Formula & Theory & Remark & Result \\
\hline
CpH(ads) → Cp(ads) + H(ads) on Mo(111) & harmonic transition-state theory on optB88-vdW//rev-vdW-DF2 & the same calculation in rev-vdW-DF2 missed its lab check on barriers & log10 of the forward rate constant in s⁻¹ (200 °C) 9.1; log10 of the forward rate constant in s⁻¹ (300 °C) 9.9; log10 of the forward rate constant in s⁻¹ (400 °C) 10.4; log10 of the backward rate constant in s⁻¹ (300 °C, per site at unit coverages) 2.4; log10 of the reaction probability per collision from the gas (300 °C) 0.0 \\
the reaction RuO(OH)* → RuO* + OH* on Ru(10-11) & harmonic transition-state theory on optB88-vdW//rev-vdW-DF2 & the same calculation in rev-vdW-DF2 missed its lab check on barriers & log10 of the forward rate constant in s⁻¹ (200 °C) 6.3; log10 of the forward rate constant in s⁻¹ (300 °C) 7.5; log10 of the forward rate constant in s⁻¹ (400 °C) 8.3; log10 of the backward rate constant in s⁻¹ (300 °C, per site at unit coverages) 8.8 \\